First-principles data

## Tm5As2S4 [P2/m, no. 10], wavelength: 1064, thickness: 10
r2SCAN, for the best-conducting or the mean polarisation results
lowest plasmon energy for the electric field along the most conductive direction or averaged over directions: 1.24 eV

## MgTi2Ta2N6 [C2, no. 5]
r2SCAN, for the best-conducting or the mean polarisation results
lowest plasmon energy for the electric field along the most conductive direction or averaged over directions: 1.71 eV

## BaY3Te4 [P63mc]
r2SCAN, for the best-conducting or the mean polarisation results
remark: above a zero of ε1 at 1.99 eV that is too damped to count
lowest plasmon energy for the electric field along the most conductive direction or averaged over directions: 14.13 eV

## Y4ON3 [Pm-3m]
r2SCAN, for the best-conducting or the mean polarisation results
lowest plasmon energy for the electric field along the most conductive direction or averaged over directions: 1.86 eV

## SrCuPF [P4/nmm, no. 129]
r2SCAN+rVV10, for the best-conducting or the mean polarisation results
remark: above a zero of ε1 at 1.04 eV that is too damped to count
lowest plasmon energy for the electric field along the most conductive direction or averaged over directions: 11.13 eV

## Sc20Zr7N26 [R3m, no. 160], wavelength: 555, thickness: 200
PBEsol, for the best-conducting or the mean polarisation results
lowest plasmon energy for the electric field along the most conductive direction or averaged over directions: 1.85 eV

## SrMg2Pd2 [I4/mmm, no. 139]
r2SCAN, for the best-conducting or the mean polarisation results
lowest plasmon energy for the electric field along the most conductive direction or averaged over directions: 6.59 eV

## Ca3Sc4O8 [R-3m, no. 166]
r2SCAN, for the best-conducting or the mean polarisation results
lowest plasmon energy for the electric field along the most conductive direction or averaged over directions: 2.00 eV

## RbNaMgSb [P4/nmm, no. 129]
r2SCAN, for the best-conducting or the mean polarisation results
lowest plasmon energy for the electric field along the most conductive direction or averaged over directions: 1.16 eV

## Ba3La2Ge2Se4 [R3m]
r2SCAN+rVV10, for the best-conducting or the mean polarisation results
remark: above a zero of ε1 at 0.83 eV that is too damped to count
lowest plasmon energy for the electric field along the most conductive direction or averaged over directions: 11.51 eV

## Y4P2S [R-3m, no. 166]
r2SCAN, for the best-conducting or the mean polarisation results
remark: above a zero of ε1 at 1.15 eV that is too damped to count
lowest plasmon energy for the electric field along the most conductive direction or averaged over directions: 15.91 eV

## K3SnBi2 [Cmcm], wavelength: 1064, thickness: 10
r2SCAN+rVV10, for the best-conducting or the mean polarisation results
lowest plasmon energy for the electric field along the most conductive direction or averaged over directions: 3.69 eV

## TiMoRe2 [Fm-3m, no. 225]
r2SCAN, for the best-conducting or the mean polarisation results
remark: above a zero of ε1 at 0.62 eV that is too damped to count
lowest plasmon energy for the electric field along the most conductive direction or averaged over directions: 13.12 eV

## Li3MgHf12N16 [Amm2]
r2SCAN, for the best-conducting or the mean polarisation results
lowest plasmon energy for the electric field along the most conductive direction or averaged over directions: 2.12 eV

## CuZnS2 [R3m, no. 160]
r2SCAN, for the best-conducting or the mean polarisation results
lowest plasmon energy for the electric field along the most conductive direction or averaged over directions: 2.01 eV

## Tm3S4 [Pmmm, no. 47]
r2SCAN+rVV10, for the best-conducting or the mean polarisation results
lowest plasmon energy for the electric field along the most conductive direction or averaged over directions: 1.68 eV